Formula, Symmetry, Theory, Result
monoclinic NiFe2P2O8, P2_1/c, DFT-HSE06, highest Fe on-site moment magnitude within atom-centered spheres 3.45 μB; highest Ni on-site moment magnitude within atom-centered spheres 1.73 μB
orthorhombic ScFeMgO4, Imma, DFT-HSE06, highest Fe on-site moment magnitude within atom-centered spheres 3.89 μB; highest O on-site moment magnitude within atom-centered spheres 0.15 μB
HgNiO2, R-3m, DFT-HSE06, highest Ni on-site moment magnitude within atom-centered spheres 1.71 μB
cubic VSnRb2I6, Fm-3m, DFT-HSE06, highest V on-site moment magnitude within atom-centered spheres 2.70 μB